First-principles data

GaBNAs in P-6m2, +1% biaxial strain in the (0001) plane / evGW@r2SCAN / theoretical minimum direct energy gap: 0.617 eV
KLi2Sb in Fm-3m / hybrid DFT (HSE06) / theoretical minimum direct energy gap: 2.386 eV / mh* (harmonic average over directions): 0.250 m₀ / Hill-averaged shear modulus GH: 13.23 GPa / VRH-averaged elastic modulus E: 34.06 GPa / elastic stiffness constant C11: 59.94 GPa / elastic stiffness constant C12: 9.97 GPa
Ag4AuPd3Sc4 in Imm2 / SevenNet-l3i5 (machine-learned potential) / formation energy: -0.63 eV/atom
Ca6S5Se in C2/m, -3% uniaxial strain along [100], other dimensions held / DFT-PBEsol / low-frequency dielectric constant: 11.3